DFT results

Ir3Pt19Cu2Si12 (P-42m) / r2SCAN meta-GGA / bulk modulus K: 227 GPa
LaNiNH2 (P4/mmm) / r2SCAN meta-GGA / bulk modulus K: 136 GPa
Ti2CdN (P-3m1) / r2SCAN meta-GGA / mean atomic volume: 14.3 Å3/atom
BaSr2Al2N4 (Pnna) / r2SCAN meta-GGA / mean atomic volume: 16.4 Å3/atom
Ba3GaN3 (P63/m) / HSE06 hybrid DFT / calculated bandgap energy: 1.17 eV
Pd4Pt2Au3Bi (I4/mmm), (116) face / r2SCAN+rVV10 / surface formation energy: 1.56 J/m^2
CsSr2Ir2Si7 (Cmcm) / r2SCAN meta-GGA / net magnetic moment μ: 0.00 μ_B/atom
SiPSe (P21) / r2SCAN+rVV10 / crystal density: 3.23 g/cm^3 / decomposition energy ΔE_d (compound minus competing phases): 37 meV per atom / atomization energy per atom: 3.99 eV per atom
Ba4CaZnSe2O12 (R-3m) / HSE06 hybrid DFT / formation enthalpy: -1.98 eV per atom
Tl4ZrS4 (P-1) / r2SCAN+rVV10 / bulk modulus K: 28 GPa
LaInSe2 (R-3m) / r2SCAN meta-GGA / formation enthalpy: -1.55 eV per atom
Mg3CdSe4 (P-43m) / r2SCAN+rVV10 / mean atomic volume: 26.6 Å3/atom
KPa2ZrP4 (R-3m) / r2SCAN meta-GGA / formation enthalpy: -1.28 eV per atom
Cu7O8 (C2/m) / r2SCAN+U+rVV10 / net magnetic moment μ: 0.01 μ_B/atom
RbLiScHfO3N (Pmma) / r2SCAN+rVV10 / formation enthalpy: -2.66 eV per atom
FeCo6Ni (P-6m2) / r2SCAN meta-GGA / mean atomic volume: 10.8 Å3/atom
Rb4Sc3Sb3Se8 (P-3m1) / HSE06 hybrid DFT / calculated minimum direct band gap: 0.94 eV
chalcopyrite CuBSe2 (I-42d), As on Se's site / r2SCAN, against HSE06's band edges / acceptor ionization energy ΔE_A from the valence band edge: 0.80 eV / deepest defect level measured from the nearest band edge: 0.80 eV / acceptor-related emission peak energy: 1.50 eV / classical capture barrier height in the configuration coordinate diagram: 6.70 eV
Y4Th2Zr3O14Cl2F2 (P-3m1) / r2SCAN+rVV10 / net magnetic moment μ: 0.00 μ_B/atom
VTe3 (Cmcm) / r2SCAN+rVV10 / formation enthalpy: -0.25 eV per atom
NbNi8 (I4/mmm) / DFT (PBEsol) / mean atomic volume: 11.0 Å3/atom
Ti3Fe3Al2 (R-3m) / r2SCAN meta-GGA / modulus of elasticity in shear: 75 GPa / Young modulus: 187 GPa
TlAgMgHgSe4 (I-4), neutral thallium-site vacancy, Tl-rich regime / r2SCAN meta-GGA / energy of formation: 3.05 eV
SrCe2O2 (I4/mmm) / r2SCAN meta-GGA / crystal density: 4.19 g/cm^3 / atomization energy per atom: 5.45 eV per atom